DFT results

compound; symmetry; case; theory; remark; calculated band gap Eg [eV]; experiment
ordered PbSe0.75Te0.25; P2/c, monoclinic; -; GGA-PBEsol; -; 0.23; -
Al5Ga3As6Sb2; Cm; -; M08-HX; -; 3.45; -
zirconium monosulfide; P63mc, hexagonal; -; GGA-PBEsol; -; 0.00; ZrS (NaCl type, Fm-3m): band gap = 0 eV (a metal, no gap)
stannite Cu2CdSnTe4; -; +3% uniaxial strain along [100], other dimensions held; vdW-DF-cx; -; 0.00; -
Ba3Ti2O7; Imm2, orthorhombic; -3% biaxial strain in the (010) plane; r²SCANh; -; 3.23; -
RuCu2Pt2Pd4; Imm2, orthorhombic; -; mBEEF; -; 0.00; -
VMnIrRh; Pmmm, orthorhombic; +3% biaxial strain in the (001) plane; r2SCAN meta-GGA; doubtful; 0.00; -
Mg5HgSSe5; R3, rhombohedral; -; M05-2X; -; 5.13; -
LiTlO; C2/m; -; M06-SX; -; 1.07; -
NbMo2CrN2; P4mm, tetragonal; -; DFT-LDA; -; 0.00; -
TiSeO; P31; on the lattice of GeSeO; DD-r²SCANH; -; 2.21; -
NbWMo4; Cmmm, orthorhombic; -; HISS; -; 0.00; -